Simulation summary

The (010) facet of monoclinic Ba1 In1 Pt2 Sn1 [No. 11] (film 4.7 angstroms in thickness) was studied in DFT-r2SCAN, where its electronic density of states near the Fermi level (within about 0.2 eV) equals 0.458 states/eV per atom. The neutral gallium vacancy (VGa) (site 3 of 6) in triclinic Al1 Ga6 Sb7 [No. 1] (28-atom supercell) was studied in DFT-HSE06, where its calculated largest gap near E_F equals 0.637 eV and its calculated highest occupied to lowest unoccupied eigenvalue gap equals 0.000 eV. Within rMS-RPBEl, the (11-20) facet of rhombohedral Pd1 Se1 [No. 160] (film 15.9 angstroms in thickness) (remark: doubtful: it includes the strain energy of another functional's geometry) is found to have a surface energy of 0.30 J/m^2. tetragonal Ag1 Cu1 Pd4 Sc6 [No. 139] was studied in PET-MAD-S 1.6 (machine-learned potential), where its V/N equals 18.1 A^3/atom. Within DFT-r2SCAN, the (110) facet of tetragonal Al1 Nb3 Ru4 [No. 123] (film 6.5 angstroms in thickness) is found to have a calculated VBM–CBM gap of 0.00 eV. Within DFT-r2SCAN, bismuth substituting for scandium (BiSc) in rhombohedral Sb1 Sc2 Se1 [No. 166] (substitution level 1/14) is found to have a lattice parameter along the a axis of 4.034 Å, a c of 20.00 Å, a mean dopant-site bond length (CN = 6) of 3.092 Å and a volume change per atom of 2.792 %. A nanosheet of monoclinic Bi1 Sb2 Sc1 Se6 [No. 8] (2 ML) was studied in DFT (LDA) (remark: doubtful), where its electron affinity χ equals 4.75 eV. Within PBEsol+U, the (001) facet of orthorhombic Cl1 O4 P1 U1 [No. 63] (film 3.5 angstroms in thickness) is found to have a magnetic moment of 0.29 μB per atom. The neutral niobium vacancy (VNb) in tetragonal Nb1 Zr2 [No. 129] (24-atom supercell) was studied in DFT-HSE06, where its electronic density of states near the Fermi level (within about 0.4 eV) equals 1.095 states/eV per atom. Within rMS-RPBEl, nitrogen substituting for oxygen (NO) in monoclinic Ca1 F1 O1 [No. 12] (substitution level 1/8) is found to have a net spin magnetisation per cell of 1 μ_B and a maximum local spin moment of 0.456 μ_B. Within DFT-PBEsol, the neutral indium vacancy (VIn) (site 3 of 4) in monoclinic Al3 Ga1 In4 N8 [No. 6] (32-atom cell, μ_i = μ_i(pure element)) is found to have a ΔE_f of 6.18 eV. A neutral rubidium interstitial (Rb_i) in cubic Cd1 F6 Li1 Rb2 [No. 225] (40-atom supercell) was studied in r²SCAN+SOC (remark: doubtful: the average over energy may be far from the value at the Fermi level itself, and can even change the other way), where its electronic density of states near the Fermi level (within about 0.4 eV) equals 0.505 states/eV per atom. Iron substituting for cobalt (FeCo) in rhombohedral Al9 Co1 Mo1 Ru1 [No. 146] (substitution level 1/4) was studied in DFT-r2SCAN, where its electronic density of states near the Fermi level (within about 0.4 eV) equals 0.259 states/eV per atom, its spin polarisation near the Fermi level equals -25.74 %, its net spin magnetisation per cell equals 6.663 μ_B and its maximum local spin moment equals 2.551 μ_B. Within DFT-r2SCAN, the neutral tin vacancy (VSn) (next to 4 Si) in trigonal Ge1 Si2 Sn1 [No. 156] (36-atom cell, μ_i = μ_i(pure element)) (remark: doubtful) is found to have a ΔE_f of 3.00 eV. rhombohedral Ba1 Ge1 Ni2 [No. 166] was studied in DFT-PBEsol, where its electronic density of states near the Fermi level (within about 0.2 eV) equals 0.772 states/eV per atom, its average v_F equals 3.843 10⁵ m/s, its Voigt–Reuss–Hill shear modulus equals 28.89 GPa, its Young's modulus (Voigt–Reuss–Hill average) equals 76.73 GPa, its C11 equals 165.2 GPa and its C12 equals 63.89 GPa. hexagonal Au6 In1 Sb1 [No. 187] was studied in DFT-r2SCAN (remark: doubtful: it relaxed to a cell whose proportions differ from the given one's by over 8%), where its electronic density of states near the Fermi level (within about 0.4 eV) equals 0.284 states/eV per atom, its C11 equals 78.25 GPa, its C12 equals 115.7 GPa, its C13 equals 120.8 GPa, its C33 equals 173.6 GPa and its C44 equals 30.74 GPa. trigonal Pd1 Sn1 Y1 [No. 157] was studied in DFT-r2SCAN, where its electronic density of states near the Fermi level (within about 0.4 eV) equals 0.378 states/eV per atom. The (010) facet of monoclinic Cu2 Mg1 Se3 Si1 Te1 [No. 8] (film 16.3 angstroms in thickness) was studied in optPBE-vdW (remark: doubtful: it includes the strain energy of another functional's geometry), where its surface energy equals 0.56 J/m^2. Lead substituting for indium (PbIn) (site 2 of 2) in orthorhombic Al1 In2 N6 Sc3 [No. 38] (8.33% Pb doping) was studied in DFT-r2SCAN, where its lattice parameter along the a axis equals 4.516 Å, its cell length b equals 4.525 Å, its c equals 13.46 Å and its volume change per atom equals 0.527 %. Within PET-OMat-S (machine-learned potential), orthorhombic Ca1 La3 Pt2 [No. 26] is found to have a formation energy per atom of -0.80 eV atom⁻¹. The (001) facet of monoclinic Ir2 Lu5 [No. 15] (film 10.4 angstroms in thickness) was studied in DFT-r2SCAN, where its surface energy equals 1.42 J/m^2. tetragonal Fe4 Ni3 Pd2 Pt1 [No. 99] was studied in MS-B86bl, where its electronic density of states near the Fermi level (within about 0.4 eV) equals 0.835 states/eV per atom, its spin polarisation near the Fermi level equals -50.28 % and its maximum local spin moment equals 3.016 μ_B. Within PBEsol+DMFT, lutetium substituting for scandium (LuSc) in cubic Co2 Sc1 Sn1 [No. 225] (substitution level 1/8) is found to have a largest long-lived d-shell local moment in the paramagnetic state of 0.479 μ_B and a largest instantaneous d-electron local moment of 1.425 μ_B. Sulfur substituting for phosphorus (SP) (next to 3 Pd) in hexagonal La2 P2 Pd1 Pt1 [No. 187] (substitution level 1/8) was studied in DFT-r2SCAN, where its lattice parameter along the a axis equals 4.242 Å, its c equals 8.153 Å, its mean dopant-site bond length (CN = 3) equals 2.511 Å and its volume change per atom equals -0.021 %.